BH₂OC(CF₃)(CHC(CF₃)(O))* → hfac* + BH₂* on Ir(211), hfac: hexafluoroacetylacetonate; harmonic transition-state theory on rev-vdW-DF2 (remark: this method missed its lab check on barriers; a bond is so stretched that an adsorbate may be little more than its pieces; a lower path, on which other bonds change too, may exist; the barrier may be far too high, as the path may not begin at the reactant's lowest pose; further bonds break past the saddle); log10 of the forward rate constant in s⁻¹ at 200 °C 4.7; log10 of the forward rate constant in s⁻¹ at 300 °C 6.2; log10 of the forward rate constant in s⁻¹ at 400 °C 7.1
Mo(CO)₃* → Mo(CO)₂* + CO* on Mo(110); harmonic transition-state theory on r2SCAN+rVV10//rev-vdW-DF2 (remark: the same calculation in rev-vdW-DF2 missed its lab check on barriers); log10 of the forward rate constant in s⁻¹ at 200 °C 8.4; log10 of the forward rate constant in s⁻¹ at 300 °C 9.3; log10 of the forward rate constant in s⁻¹ at 400 °C 9.9; 300 °C reverse rate constant per site at unit coverages, log10(k/s⁻¹) 12.2
bond-breaking step that turns adsorbed SiH₂I into adsorbed SiH₂ plus iodine adatom on Ni/Si-terminated NiSi(111); harmonic transition-state theory on rev-vdW-DF2 (remark: this method missed its lab check on barriers); log10 of the forward rate constant in s⁻¹ at 200 °C 10.8; log10 of the forward rate constant in s⁻¹ at 300 °C 11.1; log10 of the forward rate constant in s⁻¹ at 400 °C 11.4; 300 °C reverse rate constant per site at unit coverages, log10(k/s⁻¹) 6.5
loss of one H atom from adsorbed Rh(CH₂CHCH₂)₃ to the Rh(111) surface, leaving Rh(CH₂CHCH₂)₂(CH₂CHCH)* and H*, at an oxygen precoverage of 5.1 atoms per nm², 1.57 nm² of surface per periodic cell; harmonic transition-state theory on r2SCAN+rVV10//rev-vdW-DF2 (remark: the same calculation in rev-vdW-DF2 missed its lab check on clean surfaces' barriers; the slab's lower magnetic state isn't used; may be too fast, as any rise to the separated fragments isn't counted); log10 of the forward rate constant in s⁻¹ at 200 °C 6.2; log10 of the forward rate constant in s⁻¹ at 300 °C 7.3; log10 of the forward rate constant in s⁻¹ at 400 °C 8.2
elementary step CH₂C(CH)O* + * → CH₂C(C)O* + H* on Ru(0001); harmonic transition-state theory on RPBE//rev-vdW-DF2; log10 of the forward rate constant in s⁻¹ at 200 °C 9.7; log10 of the forward rate constant in s⁻¹ at 300 °C 10.3; log10 of the forward rate constant in s⁻¹ at 400 °C 10.8; 300 °C reverse rate constant per site at unit coverages, log10(k/s⁻¹) 7.7
surface reaction Al(CH₃)₃Cl* + CoCl* ⟶ Al(CH₃)₂Cl* + Co(CH₃)Cl* on the Al/Co-terminated CoAl(110) slab; harmonic transition-state theory on optB88-vdW//rev-vdW-DF2 (remark: the same calculation in rev-vdW-DF2 missed its lab check on barriers; the program warned about an electronic state; the path may rise further; only an estimate, as no saddle converged); base-10 logarithm of the per-site forward rate constant in s⁻¹ at 200 °C and unit coverages 4.4; base-10 logarithm of the per-site forward rate constant in s⁻¹ at 300 °C and unit coverages 5.7; base-10 logarithm of the per-site forward rate constant in s⁻¹ at 400 °C and unit coverages 6.7; 300 °C reverse rate constant per site at unit coverages, log10(k/s⁻¹) 3.4
chlorine abstraction from CpTiCl3* by AlH(CH₃)₂* yielding CpTiCl2* and AlH(CH₃)₂Cl* on the Al-terminated (110) surface of Al₃Ti; harmonic transition-state theory on RPBE//rev-vdW-DF2; base-10 logarithm of the per-site forward rate constant in s⁻¹ at 200 °C and unit coverages 1.9; base-10 logarithm of the per-site forward rate constant in s⁻¹ at 300 °C and unit coverages 3.4; base-10 logarithm of the per-site forward rate constant in s⁻¹ at 400 °C and unit coverages 4.6; 300 °C reverse rate constant per site at unit coverages, log10(k/s⁻¹) 1.4
CH₂CHC* → CHCHC* + H* on Si-terminated HfSi(210) (b < c < a); harmonic transition-state theory on rev-vdW-DF2 (remark: this method missed its lab check on barriers); log10 of the forward rate constant in s⁻¹ at 200 °C 3.3; log10 of the forward rate constant in s⁻¹ at 300 °C 4.9; log10 of the forward rate constant in s⁻¹ at 400 °C 6.0; 300 °C reverse rate constant per site at unit coverages, log10(k/s⁻¹) 5.4
Pt(CH₃)₂(CO)₂* → Pt(CH₃)₂(CO)* + CO* over the Si-terminated (011) facet of PtSi (b < a < c); harmonic transition-state theory on r2SCAN+rVV10//rev-vdW-DF2 (remark: the same calculation in rev-vdW-DF2 missed its lab check on barriers; it probably has a faster way to split); log10 of the forward rate constant in s⁻¹ at 200 °C 8.8; log10 of the forward rate constant in s⁻¹ at 300 °C 9.5; log10 of the forward rate constant in s⁻¹ at 400 °C 10.0; 300 °C reverse rate constant per site at unit coverages, log10(k/s⁻¹) 7.3; log10 of the reactive uptake coefficient per gas-surface collision at T = 300 °C 0.0
reaction Mo(Cp)* → Mo(cyclo[CCHCHCHCH])* + H* on Si-terminated Mo3Si(110); harmonic transition-state theory on optB88-vdW//rev-vdW-DF2 (remark: the same calculation in rev-vdW-DF2 missed its lab check on barriers); log10 of the forward rate constant in s⁻¹ at 200 °C -4.5; log10 of the forward rate constant in s⁻¹ at 300 °C -1.6; log10 of the forward rate constant in s⁻¹ at 400 °C 0.4; 300 °C reverse rate constant per site at unit coverages, log10(k/s⁻¹) 4.2
cleavage of oxygen from surface-bound MoO₂Cl₂, with MoOCl₂ and O both staying adsorbed, on Mo₅Si₃(110) terminated by silicon; harmonic transition-state theory on optB88-vdW//rev-vdW-DF2 (remark: the same calculation in rev-vdW-DF2 missed its lab check on barriers; the saddle has no imaginary mode on a rigid slab; the barrier may be too low, as DFT didn't follow the whole path; it probably has a faster way to split); log10 of the forward rate constant in s⁻¹ at 200 °C 11.1; log10 of the forward rate constant in s⁻¹ at 300 °C 11.5; log10 of the forward rate constant in s⁻¹ at 400 °C 11.7; 300 °C reverse rate constant per site at unit coverages, log10(k/s⁻¹) 2.5; log10 of the reactive uptake coefficient per gas-surface collision at T = 300 °C 0.0
MoO₂* → MoO* + O* on the Mo/N-terminated β-Mo₂N(001) surface; harmonic transition-state theory on optB88-vdW//rev-vdW-DF2 (remark: the same calculation in rev-vdW-DF2 missed its lab check on barriers); log10 of the forward rate constant in s⁻¹ at 200 °C -6.1; log10 of the forward rate constant in s⁻¹ at 300 °C -2.8; log10 of the forward rate constant in s⁻¹ at 400 °C -0.4; 300 °C reverse rate constant per site at unit coverages, log10(k/s⁻¹) 9.7
reaction Hacac* → acac* + H* on Co/Si-terminated CoSi(100), Hacac: acetylacetone (enol), acac: acetylacetonate; harmonic transition-state theory on r2SCAN+rVV10//rev-vdW-DF2 (remark: the same calculation in rev-vdW-DF2 missed its lab check on barriers; the slab's lower magnetic state isn't used); log10 of the forward rate constant in s⁻¹ at 200 °C 7.6; log10 of the forward rate constant in s⁻¹ at 300 °C 8.7; log10 of the forward rate constant in s⁻¹ at 400 °C 9.4; 300 °C reverse rate constant per site at unit coverages, log10(k/s⁻¹) 4.1; log10 of the reactive uptake coefficient per gas-surface collision at T = 300 °C 0.0
the reaction SiOCH3* → CH3O* + Si* on Si-terminated TaSi2(10-12); harmonic transition-state theory on rev-vdW-DF2 (remark: this method missed its lab check on barriers); log10 of the forward rate constant in s⁻¹ at 200 °C 3.8; log10 of the forward rate constant in s⁻¹ at 300 °C 5.2; log10 of the forward rate constant in s⁻¹ at 400 °C 6.1; 300 °C reverse rate constant per site at unit coverages, log10(k/s⁻¹) 4.5
CNH₂* → NH₂* + C* on Al/Ni-terminated NiAl(110); harmonic transition-state theory on RPBE//rev-vdW-DF2; log10 of the forward rate constant in s⁻¹ at 200 °C 3.7; log10 of the forward rate constant in s⁻¹ at 300 °C 5.2; log10 of the forward rate constant in s⁻¹ at 400 °C 6.3; 300 °C reverse rate constant per site at unit coverages, log10(k/s⁻¹) 4.9
the reaction CH3* → CH2* + H* on Si-terminated hexagonal MoSi2(10-11); harmonic transition-state theory on r2SCAN+rVV10//rev-vdW-DF2 (remark: the same calculation in rev-vdW-DF2 missed its lab check on barriers); log10 of the forward rate constant in s⁻¹ at 200 °C 3.7; log10 of the forward rate constant in s⁻¹ at 300 °C 5.2; log10 of the forward rate constant in s⁻¹ at 400 °C 6.3; 300 °C reverse rate constant per site at unit coverages, log10(k/s⁻¹) 4.3
BO* → B* + O* on Al/Ir-terminated IrAl(110); harmonic transition-state theory on rev-vdW-DF2 (remark: this method missed its lab check on barriers); log10 of the forward rate constant in s⁻¹ at 200 °C -5.8; log10 of the forward rate constant in s⁻¹ at 300 °C -2.6; log10 of the forward rate constant in s⁻¹ at 400 °C -0.3; 300 °C reverse rate constant per site at unit coverages, log10(k/s⁻¹) 5.8
Al(CH₃)* + H* → Al* + CH₄* on the Al-terminated Al₃Ta(110) surface; harmonic transition-state theory on rev-vdW-DF2 (remark: this method missed its lab check on barriers; a lower minimum lies just before the saddle); base-10 logarithm of the per-site forward rate constant in s⁻¹ at 200 °C and unit coverages -2.0; base-10 logarithm of the per-site forward rate constant in s⁻¹ at 300 °C and unit coverages 0.5; base-10 logarithm of the per-site forward rate constant in s⁻¹ at 400 °C and unit coverages 2.3
formation of dmap* and BH₂* from BH₂OCH(CH₂N(CH₃)₂)(CH₃)* on the (111) surface of copper, dmap: 1-dimethylamino-2-propoxide; harmonic transition-state theory on optB88-vdW//rev-vdW-DF2 (remark: the same calculation in rev-vdW-DF2 missed its lab check on barriers); log10 of the forward rate constant in s⁻¹ at 200 °C 1.0; log10 of the forward rate constant in s⁻¹ at 300 °C 3.1; log10 of the forward rate constant in s⁻¹ at 400 °C 4.6; 300 °C reverse rate constant per site at unit coverages, log10(k/s⁻¹) 9.9; log10 of the reactive uptake coefficient per gas-surface collision at T = 300 °C -8.5
Cl atom transfer from adsorbed Ti(CH₃)Cl to the Si-terminated C54-TiSi₂(111) surface, leaving Ti(CH₃)*; harmonic transition-state theory on optB88-vdW//rev-vdW-DF2 (remark: the same calculation in rev-vdW-DF2 missed its lab check on barriers); log10 of the forward rate constant in s⁻¹ at 200 °C 5.5; log10 of the forward rate constant in s⁻¹ at 300 °C 6.9; log10 of the forward rate constant in s⁻¹ at 400 °C 7.9; 300 °C reverse rate constant per site at unit coverages, log10(k/s⁻¹) 11.1
cleavage of hydrogen from surface-bound CH₃OH, with CH₂OH and H both staying adsorbed, on RuAl(100) terminated by aluminum; harmonic transition-state theory on RPBE//rev-vdW-DF2; log10 of the forward rate constant in s⁻¹ at 200 °C -3.2; log10 of the forward rate constant in s⁻¹ at 300 °C -0.5; log10 of the forward rate constant in s⁻¹ at 400 °C 1.4; 300 °C reverse rate constant per site at unit coverages, log10(k/s⁻¹) -1.1; log10 of the reactive uptake coefficient per gas-surface collision at T = 300 °C -14.6
the reaction CHNH2* → NH2* + CH* on Si-terminated tetragonal WSi2(112); harmonic transition-state theory on r2SCAN+rVV10//rev-vdW-DF2 (remark: the same calculation in rev-vdW-DF2 missed its lab check on barriers; the surface itself rearranges); log10 of the forward rate constant in s⁻¹ at 200 °C 6.7; log10 of the forward rate constant in s⁻¹ at 300 °C 7.8; log10 of the forward rate constant in s⁻¹ at 400 °C 8.5; 300 °C reverse rate constant per site at unit coverages, log10(k/s⁻¹) -7.5
bond scission in Ta(HI)(NH)* to give Ta(NH)* and HI* on the N-terminated ε-TaN(101̄1) slab; harmonic transition-state theory on RPBE//rev-vdW-DF2; log10 of the forward rate constant in s⁻¹ at 200 °C 3.2; log10 of the forward rate constant in s⁻¹ at 300 °C 5.0; log10 of the forward rate constant in s⁻¹ at 400 °C 6.2; 300 °C reverse rate constant per site at unit coverages, log10(k/s⁻¹) 5.4
CHCCHCHC* → CCHCHC* + CH* on Ni(111); harmonic transition-state theory on r2SCAN+rVV10//rev-vdW-DF2 (remark: the same calculation in rev-vdW-DF2 missed its lab check on barriers); log10 of the forward rate constant in s⁻¹ at 200 °C 1.9; log10 of the forward rate constant in s⁻¹ at 300 °C 3.8; log10 of the forward rate constant in s⁻¹ at 400 °C 5.1; 300 °C reverse rate constant per site at unit coverages, log10(k/s⁻¹) 7.3
CHCCHC* + O* -> CCHCC* + OH* on Co (0001); harmonic transition-state theory on optB88-vdW//rev-vdW-DF2 (remark: the same calculation in rev-vdW-DF2 missed its lab check on barriers); base-10 logarithm of the per-site forward rate constant in s⁻¹ at 200 °C and unit coverages -2.5; base-10 logarithm of the per-site forward rate constant in s⁻¹ at 300 °C and unit coverages 0.3; base-10 logarithm of the per-site forward rate constant in s⁻¹ at 400 °C and unit coverages 2.3; 300 °C reverse rate constant per site at unit coverages, log10(k/s⁻¹) 5.7
SiCl₂OC(CH₃)(CHC(CH₃)(O))* → acac* + SiCl₂* on the Si-terminated CoSi₂(111) surface, acac: acetylacetonate; harmonic transition-state theory on RPBE//rev-vdW-DF2; log10 of the forward rate constant in s⁻¹ at 200 °C 12.2; log10 of the forward rate constant in s⁻¹ at 300 °C 12.6; log10 of the forward rate constant in s⁻¹ at 400 °C 13.0; 300 °C reverse rate constant per site at unit coverages, log10(k/s⁻¹) 9.7
Al–Cl scission step Al(N(CH₃)₂)Cl(a) → Al(N(CH₃)₂)(a) + Cl(a) on the γ-TiAl(110) slab with Al termination; harmonic transition-state theory on rev-vdW-DF2 (remark: this method missed its lab check on barriers); log10 of the forward rate constant in s⁻¹ at 200 °C 4.1; log10 of the forward rate constant in s⁻¹ at 300 °C 5.6; log10 of the forward rate constant in s⁻¹ at 400 °C 6.6; 300 °C reverse rate constant per site at unit coverages, log10(k/s⁻¹) 12.6
NbBr(ads) + H(ads) → Nb(ads) + HBr(ads) on Si-terminated NbSi₂(101̄2); harmonic transition-state theory on RPBE//rev-vdW-DF2 (remark: only an estimate, as no saddle converged); base-10 logarithm of the per-site forward rate constant in s⁻¹ at 200 °C and unit coverages -12.4; base-10 logarithm of the per-site forward rate constant in s⁻¹ at 300 °C and unit coverages -7.7; base-10 logarithm of the per-site forward rate constant in s⁻¹ at 400 °C and unit coverages -4.3
SiCl2SiCl3* → SiCl3* + SiCl2* step on the Si-terminated ZrSi2(021) slab (bulk axes ordered c < a < b); harmonic transition-state theory on RPBE//rev-vdW-DF2; log10 of the forward rate constant in s⁻¹ at 200 °C 4.1; log10 of the forward rate constant in s⁻¹ at 300 °C 5.7; log10 of the forward rate constant in s⁻¹ at 400 °C 6.7; 300 °C reverse rate constant per site at unit coverages, log10(k/s⁻¹) -2.3
dissociation of SiH₃OCH(CH₂N(CH₃)₂)(CH₃)* into SiH₂OCH(CH₂N(CH₃)₂)(CH₃)* and H* on Si-terminated NiSi₂(111); harmonic transition-state theory on r2SCAN+rVV10//rev-vdW-DF2 (remark: the same calculation in rev-vdW-DF2 missed its lab check on barriers; it probably has a faster way to split); log10 of the forward rate constant in s⁻¹ at 200 °C 4.9; log10 of the forward rate constant in s⁻¹ at 300 °C 6.2; log10 of the forward rate constant in s⁻¹ at 400 °C 7.1; 300 °C reverse rate constant per site at unit coverages, log10(k/s⁻¹) -2.8; log10 of the reactive uptake coefficient per gas-surface collision at T = 300 °C -3.9
reaction Ti(CH3CH(CH3)OH)(CH3CH(CH3)O)2N* → Ti(CH3CH(CH3)O)2N* + CH3CH(CH3)OH* on N/Ti-terminated TiN(100); harmonic transition-state theory on optB88-vdW//rev-vdW-DF2 (remark: the same calculation in rev-vdW-DF2 missed its lab check on barriers); log10 of the forward rate constant in s⁻¹ at 200 °C 9.0; log10 of the forward rate constant in s⁻¹ at 300 °C 9.7; log10 of the forward rate constant in s⁻¹ at 400 °C 10.2; 300 °C reverse rate constant per site at unit coverages, log10(k/s⁻¹) 12.7
the reaction SiBrCH3* → SiCH3* + Br* on Si-terminated TiSi(210) (axes b < c < a); harmonic transition-state theory on RPBE//rev-vdW-DF2; log10 of the forward rate constant in s⁻¹ at 200 °C 8.5; log10 of the forward rate constant in s⁻¹ at 300 °C 9.1; log10 of the forward rate constant in s⁻¹ at 400 °C 9.6; 300 °C reverse rate constant per site at unit coverages, log10(k/s⁻¹) 11.6